KCuAl2Te4 (I-4); r²SCAN+rVV10; formation energy: -0.5 eV per atom
MgZn2BeS4 (I-42m); r²SCAN+rVV10; volume: 19 Å³ per atom
monoclinic Sr3NdO4 (P2/c); r²SCAN+rVV10, for the best-conducting or the mean polarisation; energy of the lowest plasmon for the best-conducting or the mean polarisation: 2.11 eV
monoclinic SOF2 (P2_1/c); HSE06+D3; calculated least direct gap: 7.35 eV; density: 2.10 g/cm³; energy above competing phases: -27 meV/atom
(11-3) monoclinic Na2InAlSn4 surface (Cc); r²SCAN+rVV10 (remark: may be polar); surface energy: 0.7 J/m²
tetragonal LiAlSiS4 (I-4), anion: S; r2SCAN meta-GGA; energy of hydrolysis to H2S: -1.23 eV per H₂O
HfOsTe (F-43m), (110) surface; r²SCAN+rVV10; surface energy: 1.7 J/m²
orthorhombic Ba3Al2Sb4 (Pnma); HSE06 hybrid DFT; formation energy: -0.9 eV per atom
Mg4Cu20CdZn15 (R-3m); r²SCAN, from the optical spectrum; plasma energy of the free electrons: 8.07 eV
Ba2CdTaO6 (Fm-3m); r²SCAN+rVV10; shear modulus: 62 GPa; Young's modulus: 162 GPa
triclinic PdPtS3 (P-1); r²SCAN+rVV10; magnetic moment: 0.0 μB per atom
(301) tetragonal AlAs surface (P4_2/mnm); r²SCAN+rVV10; surface energy: 0.8 J/m²
orthorhombic GeO (P2_12_12_1); HSE06 hybrid DFT; calculated least direct gap: 1.67 eV; calculated band gap with spin-orbit coupling: 1.63 eV
Pb2AlTaO6 (Fm-3m); HSE06 hybrid DFT; volume: 12 Å³ per atom
cubic Zn3MnO4 (P-43m); r²SCAN+U; magnetic moment: 0.0 μB per atom
trigonal Ag6NiGe2O6 (P-31m); r2SCAN meta-GGA (remark: the magnetic order is undecided); magnetic moment: 0.1 μB per atom